DFT results

Crystal	Symmetry	Method	ΔHf [eV/atom]
La2MoN3	Immm, #71	r²SCAN	-1.3
Br4ORb6	R-3c, #167	r²SCAN	-1.8
tantalum monophosphide	I4_1md, #109	r²SCAN	-1.0
rubidium metatitanate	Cmce, #64	HSE	-2.5